Within ωB97M-V//ωB97X-D3(BJ), the gas-phase dissociative electron attachment e⁻ + AsH2(tBu) → AsH(tBu)⁻ + H (remark: not checked against measurements) is found to have a thermochemical threshold at 0 K of 2.01 eV.
The reaction Ru(tmm)(CO)3 → Ru(tmm)(CO)2* + CO (Ru(tmm)(CO)3 = tricarbonyl(trimethylenemethane)ruthenium) at a full inhibitor layer of HCOOH (bound by HCOOH + OH* → CHO2* + H2O; 4.1 per nm²), less one molecule per cell, on amorphous SiO2 surface with an OH density of 4.1 nm⁻² (1.45 nm² cell, gas at 10 Pa) was studied in transition-state theory on optB88-vdW//r2SCAN+rVV10 (remark: not checked against measurements; one patch of a glass that a learned potential made; the slab has a lower form; with estimated vibrations), where its lg(r_net / s⁻¹) per site, competing pathways excluded, T = 150 °C equals -15.2, its lg(r_net / s⁻¹) per site, competing pathways excluded, T = 250 °C equals -12.6 and its lg(r_net / s⁻¹) per site, competing pathways excluded, T = 350 °C equals -10.8.
Within DFT-HSE06, Ti at an interstitial site (Ti(i)) in monoclinic HfO2 (net spin 1 μB at charge -1 and 0 μB at charge -2) is found to have a (−1/−2) double acceptor level above the valence band of 5.50 eV and a (−1/−2) double acceptor level below the conduction band of 0.22 eV.
Within r2SCAN+rVV10, free-standing 2H-MoSe2 monolayer containing Cr_Mo beside V_Se (remark: not checked against measurements) is found to have an E_bind (isolated defects minus complex) for neutral pair from neutral constituents of 0.31 eV.